First-principles data

## rutile (titanium dioxide), Pd_Ti center, charge +1, spin 1/2, about C1 symmetry, nucleus: Ti with 6 O at 1.82 to 2.19 Å, 2.19 Å from the atom with the most spin
r2SCAN on HSE06 geometries results
remark: a lower, rearranged state exists
net spin on the atom (in its Voronoi cell): -0.017 electrons

## wurtzite gallium nitride, Cd_Ga–Mn_Ga complex, charge 0, spin 3/2, about Cs symmetry, nucleus: Mn with 4 N at 1.79 to 1.94 Å, part of the defect and with the most spin
PBEsol on HSE06 geometries results
net spin on the atom (in its Voronoi cell): 2.686 electrons

## cubic diamond (carbon), Al_C–Sn_C complex, charge 0, spin 1/2, about Cs symmetry, nucleus: C with 4 C at 1.48 to 1.59 Å, 2.3 Å from the atom with the most spin, mean of 2 alike
r2SCAN on HSE06 geometries results
net spin on the atom (in its Voronoi cell): 0.021 electrons

## silicon-I, Te_Si–F_i complex, charge 0, spin 1/2, about C3v symmetry, nucleus: Si with 3 Si at 2.34 Å and 1 Te at 2.61 Å, with the most spin, mean of 3 alike
DFT-HSE06 results
remark: the cell is far too small for this state; sensitive to the k-mesh
net spin on the atom (in its Voronoi cell): 0.064 electrons
net s spin on the atom (in its PAW sphere): 0.001 electrons
net p spin on the atom (in its PAW sphere): 0.019 electrons
net d spin on the atom (in its PAW sphere): 0.001 electrons

## monoclinic hafnium oxide, C_O–W_Hf complex, charge +1, spin 1/2, on the O site with 4 Hf at a mean 2.20 Å, about C1 symmetry, nucleus: Hf with 6 O at 2.02 to 2.29 Å and 1 C at 2.33 Å, 2.33 Å from the atom with the most spin
DFT-HSE06 results
remark: this charge is never the stable one
net spin on the atom (in its Voronoi cell): 0.019 electrons
net s spin on the atom (in its PAW sphere): 0.001 electrons
net p spin on the atom (in its PAW sphere): 0.002 electrons
net d spin on the atom (in its PAW sphere): 0.010 electrons

## zinc-blende SiGe, Fe_Si center, an ordered alloy, charge -1, spin 5/2, about Td symmetry, nucleus: Ge with 3 Si at 2.39 Å and 1 Fe at 2.43 Å, 2.43 Å from the atom with the most spin, mean of 4 alike
PBEsol on HSE06 geometries results
remark: the ground state is unsure
net spin on the atom (in its Voronoi cell): 0.119 electrons

## germanium-I, Co_Ge center, at the measured lattice, charge -1, spin 1, about C3v symmetry, nucleus: Co with 4 Ge at 2.36 to 2.39 Å, part of the defect and with the most spin
DFT-HSE06 results
remark: sensitive to the k-mesh
net spin on the atom (in its Voronoi cell): 2.286 electrons
net s spin on the atom (in its PAW sphere): 0.017 electrons
net p spin on the atom (in its PAW sphere): 0.047 electrons
net d spin on the atom (in its PAW sphere): 2.102 electrons

## 4H-SiC [P63mc], Mg on Si's site next to Sc on Si's site, 4H polytype, charge +1, spin 2, on the hexagonal site of Si and the quasi-cubic site of Si, about Cs symmetry, nucleus: C with 3 Si at 1.86 to 1.88 Å and 1 Sc at 2.16 Å, with the most spin
r2SCAN on HSE06 geometries results
remark: the ground state is unsure
net spin on the atom (in its Voronoi cell): 0.552 electrons

## rutile SnO2 [P42/mnm], Sc on Sn's site, charge 0, spin 1/2, about Cs symmetry, nucleus: Sc with 6 O at 2.02 to 2.26 Å, part of the defect, 2.26 Å from the atom with the most spin
DD-PBE0 on HSE06 geometries results
net spin on the atom (in its Voronoi cell): -0.009 electrons

## monoclinic zirconia, Os_Zr center, charge -3, spin 1/2, about C1 symmetry, nucleus: Zr with 7 O at 2.05 to 2.36 Å, 3.65 Å from the atom with the most spin
DFT-HSE06 results
remark: this charge is never the stable one
net spin on the atom (in its Voronoi cell): 0.005 electrons
net s spin on the atom (in its PAW sphere): 0.001 electrons
net d spin on the atom (in its PAW sphere): 0.004 electrons

## bixbyite yttrium oxide, Cu_Y center, charge -1, spin 1/2, on the Y site with 6 O at a mean 2.28 Å, about C1 symmetry, nucleus: Y with 6 O at 2.24 to 2.37 Å, 4.06 Å from the atom with the most spin
r2SCAN on HSE06 geometries results
net spin on the atom (in its Voronoi cell): 0.003 electrons

## hafnium silicate [I41/amd], Fe_Hf center, charge -1, spin 5/2, about D2d symmetry, nucleus: Fe with 8 O at 2.07 to 2.32 Å, part of the defect and with the most spin
DD-PBE0 on HSE06 geometries results
net spin on the atom (in its Voronoi cell): 4.390 electrons

## tetragonal strontium titanate [I4/mcm], Ir_Ti center, charge 0, spin 1/2, about C1 symmetry, nucleus: Ti with 6 O at 1.88 to 2.03 Å, 3.91 Å from the atom with the most spin, mean of 2 alike
PBEsol on HSE06 geometries results
remark: some of the distortion may be the host's own
net spin on the atom (in its Voronoi cell): 0.005 electrons

## beta-Ga2O3 [C2/m], Ag on Ga's site, charge 0, spin 1, on the Ga site with 6 O at a mean 2.00 Å, about Cs symmetry, nucleus: Ag with 6 O at 2.08 to 2.18 Å, part of the defect and with the most spin
PBEsol on HSE06 geometries results
net spin on the atom (in its Voronoi cell): 0.773 electrons

## hexagonal lanthanum oxide [P-3m1], Y_La–Y_La complex, charge +1, spin 1/2, about Cs symmetry, nucleus: La with 7 O at 2.35 to 2.74 Å, 4.76 Å from the atom with the most spin
DD-PBE0 on HSE06 geometries results
net spin on the atom (in its Voronoi cell): 0.003 electrons

## zinc-blende GaP [F-43m], Nb on Ga's site, charge +1, spin 1/2, about D2d symmetry, nucleus: P with 4 Ga at 2.35 to 2.37 Å, 5.94 Å from the atom with the most spin, mean of 4 alike
DD-PBE0 on HSE06 geometries results
net spin on the atom (in its Voronoi cell): -0.002 electrons